Computed values

PBE0-D3(BJ) gives the gas-phase reaction [Ba(OiPr)2]2 → 2 Ba(OiPr)2 (remark: not checked against measurements) a ΔH_298K of dissociation of 203.5 kJ/mol and a ΔS<sub>rxn</sub> at 298 K and 1 bar of 231 J/(mol K).

DD-PBE0 predicts that hydrogen interstitial defect in amorphous In-Ga-Zn oxide of metal composition In:Ga:Zn = 1:1:4 (mean over sites, E<sub>F</sub> = E<sub>c</sub>, versus ½H<sub>2</sub>) (remark: a learned potential made the glass; not checked against measurements; some of its traps are shallow in r2SCAN, and may ionise in a larger cell) has an E<sub>f</sub> (q = -1) of 0.18 eV.

RPBE predicts that Ru at the Σ5 (210)[001] symmetric tilt grain boundary in fcc Cu (one solute atom per 0.86 nm²) (remark: only its sign in r2SCAN was checked against measurements) has a Rice-Wang strengthening energy per solute atom (positive = strengthening, negative = embrittling), solute in its most stable site on either fracture surface of -0.13 eV.

B2GP-PLYP-D3(BJ)//ωB97X-D3(BJ) predicts that the gas-phase dissociative ionization e⁻ + SiMe2(OSiMe3)2 → SiMe2(OSiMe3) + OSiMe3⁺ (rearranged) + 2 e⁻ (parent molecule: octamethyltrisiloxane) (remark: not checked against measurements) has a 0 K thermochemical threshold energy of 12.01 eV.

r²SCAN+rVV10 on rev-vdW-DF2 geometries predicts that an ordered monolayer of the carboxylic acid C12H24O3 (R-COOH → RCOO* + H*, R = 11-hydroxyundecyl, H* on a surface anion) on pristine m-HfO<sub>2</sub>(-111) (4.58 molecules/nm², 2 per cell) (remark: this kind of calculation missed its lab check; such changes were mostly too negative) has a WF shift vs. uncoated substrate (flat-band vacuum-level step) of -0.50 eV.

CCSD(T)//ωB97X-D3(BJ) predicts that the gas-phase dissociative electron attachment e⁻ + BH(AsH3) → B(AsH3)⁻ (as loosely held pieces) + H (remark: not checked against measurements; a ground state's spin is unsure; a species has a lower, rearranged form; the neutral has a lower form) has a 0 K thermochemical threshold energy of 2.70 eV.

LC-ωPBE-D3(BJ)/SMD//B3LYP-D4 gives the aqueous reaction between the OH⁻ anion and Si(SiH<sub>3</sub>)<sub>2</sub>(OH)-H (a cluster analogue of silicon) that breaks the Si–H bond (extra explicit waters: 3, etchant: 1 M, mechanism: associative) (remark: this method missed its lab check) an overall free-energy barrier ΔG‡ (25 °C, largest climb from the reactants or any earlier minimum) of 56.0 kJ/mol and a log10 of the Eyring rate constant per bond (s⁻¹) at 25 °C and 1 M etchant of 3.0.

r²SCAN+rVV10 predicts that the band of the Si-H stretch of SiH bonded to three C (3 modes per cell) at the reacting site after the step Si-H* + SiMe3(NMe2) → Si-SiMe3* + HNMe2 on H-terminated 4H-SiC(0001) (one H per surface Si atom) (1.0 nm² surface cell) (remark: not checked against measurements; the product may have lower forms) has an out-of-plane IR intensity per cell of 15 km/mol.

r²SCAN+rVV10 predicts that an unsupported (001) slab of rutile TiO<sub>2</sub> (space group P42/mnm) containing 10 cation layers (2×2 surface supercell (84 Å²), each surface carrying 4 substitutional NH on O sites) (remark: not checked against measurements; these methods wrongly put other TiO2 phases below rutile) has an energy relative to the bulk rutile (P42/mnm) phase and free NH3 and H2O at 0 K of 652.3 meV per cation.

PBEsol gives the rutile phase of TiO<sub>2</sub> ((100) film clamped to the lattice of RhO2, space group Pnn2, the ideal rutile cell's axes) (remark: not checked against measurements; the cell is polar, so this may be a frozen ferroelectric's response; undoped rutile TiO2 comes out much too soft) a polarization estimated from nominal ionic charges of 34.5 μC/cm2.

r²SCAN with semicore states gives an O atom (bonded to 2 In and 2 Zn at 1.98 to 2.21 Å) (the lower in coupling of 2 such) in amorphous 3:1:2 indium-gallium-zinc oxide (pristine, quenched model 2) (remark: such values missed their lab check; a learned potential made the glass) a ¹⁷O quadrupolar coupling constant C_Q of -1.69 MHz.

r²SCAN+rVV10//rev-vdW-DF2 gives the surface step MoO<sub>2</sub>Cl<sub>2</sub>* + H* → MoO<sub>2</sub>Cl* + HCl* on the (321) face of molybdenum (remark: this method puts whole depositions too far uphill) a ΔE<sub>r</sub> (each adsorbed species calculated separately) of 2.34 eV.

rev-vdW-DF2 predicts that an adlayer of AlF on Al-terminated γ-TiAl(110) (1.37 nm² cell) (remark: at best metastable in rev-vdW-DF2; lies above a mixture of thinner and denser layers in rev-vdW-DF2) has a work function of the adsorbate-covered surface at 11.0 per nm² of 5.74 eV.

r2SCAN gives an extra Ni atom in amorphous SiO2 (charge 0, mean over cells) (remark: a learned potential made the glass) a Bader charge of Ni at the transition state of migration of 0.15 e, a saddle-point net spin moment for migration of 0.5 Bohr magnetons, a d<sub>NN</sub>(Ni) at the migration transition state of 2.09 Å and an E<sub>strain</sub>(TS) of the amorphous host, migration of 1.03 eV.

r²SCAN+rVV10 gives a free-standing (100) film of 4 cation layers cut from polar orthorhombic (Pca21) ZrO2 (polar axis c, bare) (remark: not checked against measurements; it may have no barrier to the lower form; only metastable) an average bond length d<sub>avg</sub> of O coordinated to 2 metal atoms at the surface with lower E<sub>vac</sub> of 2.03 Å, an average QTAIM atomic charge of O coordinated to 2 cations at the surface with the lower vacuum level of -1.27 e, an average bond length d<sub>avg</sub> of O coordinated to 3 metal atoms at the surface with lower E<sub>vac</sub> of 2.09 Å, an average QTAIM atomic charge of O coordinated to 3 cations at the surface with the lower vacuum level of -1.32 e, an average bond length d<sub>avg</sub> of O coordinated to 4 metal atoms at the surface with lower E<sub>vac</sub> of 2.25 Å and an average QTAIM atomic charge of O coordinated to 4 cations at the surface with the lower vacuum level of -1.35 e.

RPBE on rescaled rev-vdW-DF2 geometries gives N in place of one Si atom 0.5 Å below the Si-terminated tetragonal MoSi2(112) surface (N relaxes off the site) (remark: the same calculation in rev-vdW-DF2 missed its lab check on pure metals; metastable, as a structure with a displaced host atom lies over 1 eV lower) a substitution energy of N for Si (N referenced to gas-phase NH<sub>3</sub> minus 3/2 H<sub>2</sub>, Si to solid Si) of 2.48 eV and a segregation energy ΔE<sub>seg</sub> referenced to a like site 4.4 Å beneath the surface (negative values favour this site) of -1.85 eV.

HSE06 on r²SCAN geometries predicts that an O atom (bonded to 1 In, 1 Ga and 2 Zn; 3.95 Å from the defect) at interstitial H (charge +1; as a hydroxyl; nearest metals Zn at 2.5 Å, Zn at 2.5 Å, In at 2.7 Å, Zn at 2.7 Å and In at 3.0 Å) in amorphous 2:1:3 indium-gallium-zinc oxide (remark: such values missed their lab check; a learned potential made the glass) has a ¹⁷O quadrupolar coupling constant C_Q of -2.57 MHz.

RPBE//r²SCAN+rVV10 predicts that the etch reaction CoCl2(s) + 2 Hacac(g) → Co(acac)2(g) + 2 HCl(g) of CoCl<sub>2</sub>(s) (R-3m) (remark: only r2SCAN+rVV10 has a lab check's verdict; another spin state is close in energy) has an overall ΔE per removed atom of 0.70 eV.

DD-PBE0 on HSE06 geometries gives a vacancy of Hf in HfZrO4 (Pc) (polar orthorhombic phase, Hf and Zr in alternate (001) planes, charge -1, spin 1/2, about C1 symmetry, nucleus: Zr with 7 O at 2.07 to 2.42 Å, 3.26 Å from the atom with the most spin) (remark: the state is in doubt; the isotropic part is numerically unsure by about 3 MHz; the isotropic part lacks core polarization) a ⁹¹Zr isotropic hyperfine coupling constant of 3.13 MHz.

PBE0-D3(BJ)//ωB97X-D3(BJ) predicts that the gas-phase dissociative ionization e⁻ + Os(OH)4 → Os(OH)3⁺ + OH + 2 e⁻ (remark: not checked against measurements; a ground state's spin is unsure) has a 0 K thermochemical threshold energy of 10.86 eV.

PBEsol predicts that the band of the antisymmetric Si-H stretch of SiH3 bonded to Ge (2 modes per cell) at the reacting site after the step SiH3Cl(g) → SiH3* + Cl* (at neighbouring atoms of two dimers in one row (bare Ge and bare Ge)) on otherwise H-covered Si(001)-2×1 (2.4 nm² cell) (remark: the product may have lower forms) has an intensity-weighted band center in the harmonic approximation of 2160 1/cm.

ωB97M-V//ωB97X-D3(BJ) predicts that the gas-phase reaction Hf(CH3)2Cp2 + SiH(OSiH3)3 → HfH(CH3)Cp2 + Si(CH3)(OSiH3)3 (second reactant: a molecular model of a hydride; surface modeled: silica) (remark: not checked against measurements) has an enthalpy of the singlet transition state relative to the separated reactants at 298 K of 63.0 kJ/mol.

binary-encounter-Bethe (BEB) theory on Hartree-Fock orbitals with an ωB97M-V threshold predicts that gaseous Ga(acac)3 (name: tris(acetylacetonato)gallium) (remark: not checked against measurements) has a σ<sub>ion</sub> (total, electron impact, 10 eV) of 1.07 Å², a σ<sub>ion</sub> (total, electron impact, 12 eV) of 2.34 Å², a σ<sub>ion</sub> (total, electron impact, 15 eV) of 5.10 Å², a σ<sub>ion</sub> (total, electron impact, 20 eV) of 13.5 Å², a σ<sub>ion</sub> (total, electron impact, 30 eV) of 27.4 Å² and a σ<sub>ion</sub> (total, electron impact, 50 eV) of 40.4 Å².

HSE06 on r²SCAN geometries gives a Zn atom (bonded to 4 O; 2.78 Å from the defect) at an O vacancy (charge 0; the missing O was bonded to 1 Ga and 2 Zn; nearest metals Ga at 1.5 Å, Zn at 1.7 Å, Zn at 2.8 Å, In at 3.1 Å and Ga at 3.6 Å) in low-density a-InGaZnO<sub>4</sub> (ρ = 4.75 g/cm³) (remark: such values missed their lab check; a learned potential made the glass) a ⁶⁷Zn NQCC (C_Q) of 27.4 MHz.